DFT results

Calculations on bis(acetylacetonato)dicarbonylruthenium adsorbed on a full inhibitor layer of (dimethylamino)trimethylsilane (bound by SiMe3(NMe2) → SiC5H14N* + ½ H2; 1.9 per nm²), less one molecule per cell, on bare Ru(0001) (1.57 nm² cell) with transition-state theory on r²SCAN+rVV10 (remark: not checked against measurements; with estimated vibrations) yield a Arrhenius activation energy of molecular desorption (250 °C) of 2.88 eV, a log10 of the prefactor of molecular desorption in s⁻¹ (250 °C) of 20.4, a log10 of the rate constant of molecular desorption in s⁻¹ (150 °C) of -13.9, a log10 of the rate constant of molecular desorption in s⁻¹ (250 °C) of -7.3 and a log10 of the rate constant of molecular desorption in s⁻¹ (350 °C) of -2.9.
With r²SCAN-D4//ωB97X-D3(BJ), we obtain for the gas-phase reaction e + SiCl2Br2 → SiCl2Br + Br⁺ + 2e (remark: not checked against measurements) a thermochemical threshold energy at 0 K of 15.57 eV.
Calculations on the reaction AsH2C(CH3)3(g) → AsHC(CH3)3* + H* (dissociative adsorption; AsHC(CH3)3 goes to the In atom and H to the P atom) at the two atoms of one dimer (bare In and bare P) on clean (2×4)-reconstructed (001) surface of InP with mixed dimers (2.77 nm² cell) with ωB97M-V//r²SCAN+rVV10 (remark: r2SCAN+rVV10 missed its lab check on barriers) yield an activation barrier (from the adsorbed state) of 1.35 eV, a transition-state energy (relative to the separated reactants) of 0.42 eV, a reverse barrier of 1.60 eV and an overall barrier (largest rise from any state to a later one) of 1.35 eV.
With HSE06, we obtain for a peroxo species hosting self-trapped holes (charge state +2) in the amorphous phase of Ga2O3 (on atoms within a few Å of an O site at the top of the valence band, originally bonded to Ga at 1.76 Å, Ga at 1.83 Å) (remark: a learned potential made the glass; not checked against measurements, and a related check on crystals missed; a single hole may be bound too weakly; one site in one model) an effective correlation energy U of -0.92 eV.
With PBEsol on HSE06 geometries, we obtain for the model's only N atom bonded to three Si and one H in the amorphous Si3N4 in a stack of Si3N4/Si(111) (remark: atoms' shifts narrowly missed their lab check; one small model of the interface) an initial-state N 1s binding-energy shift (relative to the mean line inside the amorphous Si3N4) of 1.81 eV.
Calculations on an O atom (bonded to 2 In and 2 Zn at 2.00 to 2.26 Å) in low-density a-InGaZnO4 (ρ = 5.24 g/cm³) (defect-free, quenched sample 2) with r²SCAN (remark: such values missed their lab check; a learned potential made the glass) yield a quadrupole coupling C_Q of ¹⁷O of -3.46 MHz and a field-gradient asymmetry η of 0.89.
With r²SCAN+rVV10, we obtain for ZrO2:Ba (Pca2₁, 6.25% cation-site substitution, 3.12% of O sites vacant for charge balance) (stress-free, one quasi-random Zr30Ba2O62 cell) a density of 6.011 g/cm³ and an effective polar phonon frequency of 291 cm-1.
With LAK on r²SCAN geometries, we obtain for an O atom (bonded to 3 In; to 3 In and 1 Zn without the defect; 3.92 Å from the defect) at an O vacancy holding two H (charge 0; as two H on metals; the missing O was bonded to 3 In and 1 Zn; nearest metals In at 2.1 Å, In at 2.1 Å, In at 2.1 Å, In at 3.3 Å and In at 3.8 Å) in amorphous In-Ga-Zn oxide (In:Ga:Zn = 4:1:1) (remark: such values missed their lab check; a learned potential made the glass; includes a lasting rearrangement of the glass) a quadrupole coupling C_Q of ¹⁷O of 4.35 MHz.
With transition-state theory on ωB97M-V//r²SCAN+rVV10, we obtain for tetrakis(dimethylamido)hafnium adsorbed on a full inhibitor layer of 1,2,4-triazole (bound by triazole + OH* → C2H2N3* + H2O; 4.2 per nm²), less one molecule per cell, on amorphous HfO2 surface with an OH density of 6.7 nm⁻² (1.19 nm² cell) (remark: not checked against measurements; one patch of a glass that a learned potential made; with estimated vibrations) a log10 of the rate constant of molecular desorption in s⁻¹ (150 °C) of 11.1.
Calculations on the gas-phase dissociation InCp → In + Cp with B2GP-PLYP-D3(BJ)//ωB97X-D3(BJ) (remark: not checked against measurements) yield a bond dissociation energy at 0 K of 3.34 eV.
Calculations on a Si atom (in F2Si; bonded to 2 F, and to 2 Si of the surface) of reacted SiF2 (inserted into a surface Si-Si bond) on 2×1-reconstructed Si(100) slab with both atoms of every dimer singly H-terminated (coverage 0.85 per nm²) with r²SCAN ΔSCF on r²SCAN+rVV10 geometries (remark: its lab check passed, but had no case like this; other products may be lower) yield a core-level Si 2p3/2 binding energy (from the vacuum level of the adsorbate-free surface, calibrated to one measured line) of 106.29 eV, a core-level Si 2p3/2 binding-energy shift (relative to the substrate's own line) of 2.44 eV, an initial-state part of the Si 2p3/2 shift (relative to the substrate's own line) of 1.36 eV and a final-state (screening) part of the Si 2p3/2 shift (relative to the substrate's own line) of 1.08 eV.
Calculations on C-doped monoclinic HfO2 (P21/c) with 12.5% of cation sites substituted (stress-free, one quasi-random Hf28C4O64 cell) with r²SCAN+rVV10 yield a mean Born effective charge of C of 2.60 e, a mean Born effective charge of Hf of 5.04 e and a mean Born effective charge of O of -2.37 e.
Calculations on the Pd–Te pair (neutral atoms, isolated) (lowest electronic state found, positive if the Te end is positive) with scalar-relativistic r²SCAN yield a dipole moment (0.35 Å apart) of -2.68 D, a dipole moment (0.4 Å apart) of -2.69 D, a dipole moment (0.45 Å apart) of -3.08 D, a dipole moment (0.5 Å apart) of -3.65 D, a dipole moment (0.6 Å apart) of 2.17 D and a dipole moment (0.7 Å apart) of 1.45 D.
With ωB97X-D3(BJ), we obtain for gaseous CFBr2 (name: dibromofluoromethyl radical) a C-F distance of 1.325 Å, a C-Br distance (center to ligand) of 1.871 Å, a Br-C-Br angle of 118 degrees and a Br-C-F angle of 114 degrees.
With r²SCAN+rVV10//rev-vdW-DF2, we obtain for Cp adsorbed on Mo(110) (remark: the same calculation in rev-vdW-DF2 missed its lab check) a formation energy (against CH4(g) and H2(g)) of 4.03 eV.
With PBEsol, we obtain for sulfur atom in place of aluminum at the Σ5 [001](310) symmetric tilt grain boundary in L12 Al3Sc (one solute atom per 1.06 nm²) (remark: not checked against measurements) a segregation energy from a substitutional site in bulk Al3Sc (negative if bound) (most stable site) of -1.78 eV.
With CCSD(T)//ωB97X-D3(BJ), we obtain for the gas-phase dissociative electron attachment e⁻ + InCl(OMe) → InCl + OCH3⁻ (remark: not checked against measurements) a thermochemical threshold energy at 0 K of -0.51 eV.
With B2GP-PLYP-D3(BJ)//ωB97X-D3(BJ), we obtain for the gas-phase reaction e + WOBr2 → WOBr + Br⁺ + 2e (remark: not checked against measurements; a ground state's spin is unsure) a thermochemical threshold energy at 0 K of 15.83 eV.
With RPBE, we obtain for the Σ9 (114)[1-10] symmetric tilt grain boundary in fluorite NiSi2 (remark: not checked against measurements; a lower structure may exist; may depend on the cell's size) a grain boundary energy of 0.716 J/m².
With LDA, we obtain for wurtzite AlN with In on 33.3% of the cation sites ((0001) film at -2% biaxial strain, one quasi-random Al32In16N48 cell) (remark: the same calculation in r2SCAN+rVV10 missed its lab check) an optical permittivity perpendicular to c of 5.26 and an optical permittivity along c of 5.59.
With RPBE//r²SCAN+rVV10, we obtain for the reaction O-H* + (O)2WCl3* → (O)3WCl2* + HCl (later ligand exchange; following O-H* + WCl5 → O-WCl4* + HCl and then O-H* + O-WCl4* → (O)2WCl3* + HCl; the grafted W is bonded to two O of the surface) on amorphous SiO2 surface with an OH density of 4.1 nm⁻² (1.45 nm² cell) (remark: not checked against measurements; may be largely strain; one patch of a glass that a learned potential made) a reaction energy (to the separated products) of 0.77 eV, a reaction energy (to the adsorbed products, before desorption) of 0.91 eV and a desorption energy of the gaseous product of -0.14 eV.
Calculations on the sublimation Ga2(mmp)2Cl4(s) → Ga2(mmp)2Cl4(g) (molecular crystal, space group P21/c, 2 formula units per primitive cell) with r²SCAN-D4//rev-vdW-DF2 (remark: the same calculation in rev-vdW-DF2 missed its lab check on differences between like compounds) yield a static sublimation energy (no vibrations) of 134.9 kJ/mol, a sublimation enthalpy at 298 K of 129.8 kJ/mol and a D4 dispersion part of the static sublimation energy of 76.3 kJ/mol.
With DD-PBE0 on HSE06 geometries, we obtain for interstitial N in wurtzite GaN (P63mc) (charge 0, spin 1/2, about Cs symmetry, nucleus: N with 1 N at 1.34 Å and 2 Ga at 1.88 to 1.90 Å, part of the defect and with the most spin) an isotropic ¹⁴N hyperfine coupling a of 23.0 MHz, an axial ¹⁴N hyperfine coupling b (A∥ = a + 2b) of 31.6 MHz, a quadrupole coupling eQVzz/h of ¹⁴N of -3.02 MHz and a net spin on the atom (in its Voronoi cell) of 0.608 electrons.
With DLPNO-CCSD(T)/CBS//B3LYP-D4 plus ωB97M-V/SMD solvation, we obtain for the aqueous cleavage of the Si-N bond of SiF3-NHSiH3 (a cluster model of silicon nitride) by HCl (3 further explicit waters, etchant at 1 mol/L, its parts already together, associative path) (remark: this method missed its lab check; the change with temperature is unreliable; ωB97M-V's Si-N barriers are far below those from measured etch rates) a log10 of the Eyring rate per bond in s⁻¹ (80 °C, 1 mol/L of preassociated etchant) of 4.1.
Calculations on InNi2Y2 (Cmmm) (r2SCAN structure, axes c < a < b) with r²SCAN yield a ballistic conductance per area (across the (001) plane) of 0.505 ×10¹⁵ S/m², a ballistic conductance per area (across the (100) plane) of 0.588 ×10¹⁵ S/m², a ballistic conductance per area (across the (010) plane) of 0.279 ×10¹⁵ S/m², a ballistic conductance per area (across the (110) plane) of 0.586 ×10¹⁵ S/m², a ballistic conductance per area (across the (101) plane) of 0.629 ×10¹⁵ S/m² and a ballistic conductance per area (across the (011) plane) of 0.507 ×10¹⁵ S/m².
Calculations on Ta on Ti's site in α-Ti (P63/mmc) with PBEsol (remark: this method missed its lab check) yield a lowest principal value of the elastic dipole (positive if it expands the crystal) of 0.6 eV, a middle principal value of the elastic dipole (positive if it expands the crystal) of 0.6 eV and a highest principal value of the elastic dipole (positive if it expands the crystal) of 1.9 eV.
Calculations on the gas-phase reaction In(NMe2)2 → In(NMe2) + NMe2 with ωB97M(2)//PBE0-D3(BJ) (remark: not checked against measurements) yield a bond dissociation enthalpy at 298 K of 63.5 kJ/mol.
With binary-encounter-Bethe (BEB) theory on Hartree-Fock orbitals with an ωB97M-V threshold, we obtain for gaseous MgCp2 (name: bis(cyclopentadienyl)magnesium) (remark: not checked against measurements) a total electron-impact ionization cross section at 70 eV of 24.2 Å², a total electron-impact ionization cross section at 100 eV of 23.3 Å², a total electron-impact ionization cross section at 200 eV of 18.2 Å², a total electron-impact ionization cross section at 500 eV of 10.5 Å² and a total electron-impact ionization cross section at 1000 eV of 6.36 Å².
With ωB97M-V//ωB97X-D3(BJ), we obtain for gaseous i-C3F7CN (name: heptafluoroisobutyronitrile) (remark: not checked against measurements; DFT may falsely share the charge between the ion's pieces) an adiabatic ionization energy (the cation is much stretched) of 12.34 eV.
With ωB97M-V//ωB97X-D3(BJ), we obtain for the gas-phase dissociative ionization e⁻ + In(vinyl)3 → In(vinyl)2 + C2H3⁺ + 2 e⁻ (remark: not checked against measurements) a thermochemical threshold energy at 0 K of 11.58 eV.
Calculations on an In atom (bonded to 5 O; to 4 O without the defect; 2.63 Å from the defect) at interstitial H (charge -1; as a hydroxyl; nearest metals In at 2.6 Å, In at 2.7 Å, In at 2.7 Å, Zn at 2.9 Å and Zn at 3.1 Å) in amorphous InZnO_x (In/Zn = 1/1) with HSE06 on r²SCAN geometries (remark: such values missed their lab check, which had only other elements; a learned potential made the glass; metals trap two of the electrons, and in HSE06 such forms are almost never as stable as charge +1; includes a lasting rearrangement of the glass) yield a quadrupole coupling C_Q of ¹¹⁵In of -306 MHz.
With rev-vdW-DF2, we obtain for the reaction TiHNF* → TiHF* + N* on N/Ti-terminated TiN(100) (remark: this method puts whole depositions too far uphill) a reaction energy (each species adsorbed separately) of 2.79 eV.